At the PBEsol+DMFT level, AuLiTi (space group I4mm, #107) (on the lattice of TiPdAu) shows a largest paramagnetic-state d-shell local moment at long times of 0.651 μB, a max. instantaneous d moment of 1.809 μB and an effective mass enhancement of 1.687.

According to PBEsol+DMFT, Ir2AgRu4 (space group Imm2) (at 6 GPa) has a largest paramagnetic-state d-shell local moment at long times of 0.191 μB, a max. instantaneous d moment of 1.594 μB and an effective mass enhancement of 1.150.